DFT results

With RPBE on r²SCAN geometries, we obtain for Ga_i in amorphous Cu50Zr50 (largest-void insertion with ionic relaxation, mean of the per-site values) (remark: the same calculation in r2SCAN missed its lab check; a learned potential made the glass; other atoms move most in some hops; single hops understate the barrier to diffusion) an energy barrier of the most facile single hop of 0.74 eV.

Calculations on Sn_i in amorphous Hf41Si11N48 (largest-void insertion with ionic relaxation, mean of the per-site values) with PBEsol on r²SCAN geometries (remark: the same calculation in r2SCAN missed its lab check; a learned potential made the glass; other atoms move most in some hops; single hops understate the barrier to diffusion) yield an energy barrier of the most facile single hop of 1.22 eV and a saddle-point solution energy of the lowest-barrier hop vs. bulk Sn of 2.39 eV.

Calculations on Sn_i in amorphous MoN (largest-void insertion with ionic relaxation, mean of the per-site values) with PBEsol on r²SCAN geometries (remark: the same calculation in r2SCAN missed its lab check; a learned potential made the glass; other atoms move most in some hops; some hops don't start from their lowest state; single hops understate the barrier to diffusion) yield an energy barrier of the most facile single hop of 1.84 eV and a saddle-point solution energy of the lowest-barrier hop vs. bulk Sn of 2.92 eV.

With RPBE on r²SCAN geometries, we obtain for Sb_i in amorphous TiB2 (largest-void insertion with ionic relaxation, mean of the per-site values) (remark: the same calculation in r2SCAN missed its lab check; a learned potential made the glass; the glass settled further at some sites; other atoms move most in some hops; single hops understate the barrier to diffusion) an energy barrier of the most facile single hop of 3.32 eV.

With r2SCAN, we obtain for Sb_i in amorphous Ru80P20 (largest-void insertion with ionic relaxation, mean of the per-site values) (remark: this method missed its lab check; a learned potential made the glass; other atoms move most in some hops; single hops understate the barrier to diffusion) an energy barrier of the most facile single hop of 1.48 eV.

With PBEsol on r²SCAN geometries, we obtain for Zn_i in amorphous Ti35Al15N50 (largest-void insertion with ionic relaxation, mean of the per-site values) (remark: the same calculation in r2SCAN missed its lab check; a learned potential made the glass; single hops understate the barrier to diffusion) an energy barrier of the most facile single hop of 1.14 eV and a saddle-point solution energy of the lowest-barrier hop vs. bulk Zn of 2.20 eV.

Calculations on Si_i in amorphous Ni55W45 (largest-void insertion with ionic relaxation, mean of the per-site values) with PBEsol on r²SCAN geometries (remark: the same calculation in r2SCAN missed its lab check; a learned potential made the glass; single hops understate the barrier to diffusion) yield an energy barrier of the most facile single hop of 1.55 eV.

With r2SCAN, we obtain for an extra Sn atom in amorphous TaB2 (relaxed from the largest voids, mean over sites) (remark: this method missed its lab check; a learned potential made the glass; other atoms move most in some hops; single hops understate the barrier to diffusion) an energy barrier of the most facile single hop of 2.49 eV and a saddle-point solution energy of the lowest-barrier hop vs. bulk Sn of 6.45 eV.

Calculations on Ge_i in amorphous Cu50Ta50 (largest-void insertion with ionic relaxation, mean of the per-site values) with RPBE on r²SCAN geometries (remark: the same calculation in r2SCAN missed its lab check; a learned potential made the glass; single hops understate the barrier to diffusion) yield an energy barrier of the most facile single hop of 0.75 eV.

With r2SCAN, we obtain for an extra Ge atom in amorphous W36Si14N50 (relaxed from the largest voids, mean over sites) (remark: this method missed its lab check; a learned potential made the glass; the glass settled further at some sites; single hops understate the barrier to diffusion) an energy barrier of the most facile single hop of 1.20 eV and a saddle-point solution energy of the lowest-barrier hop vs. bulk Ge of 1.93 eV.

Calculations on Sn_i in amorphous TiB2 (largest-void insertion with ionic relaxation, mean of the per-site values) with PBEsol on r²SCAN geometries (remark: the same calculation in r2SCAN missed its lab check; a learned potential made the glass; the glass settled further at some sites; single hops understate the barrier to diffusion) yield an energy barrier of the most facile single hop of 3.12 eV.

Calculations on La_i in amorphous W4N (largest-void insertion with ionic relaxation, mean of the per-site values) with RPBE on r²SCAN geometries (remark: the same calculation in r2SCAN missed its lab check; a learned potential made the glass; other atoms move most in some hops; single hops understate the barrier to diffusion) yield an energy barrier of the most facile single hop of 2.74 eV and a saddle-point solution energy of the lowest-barrier hop vs. bulk La of 5.36 eV.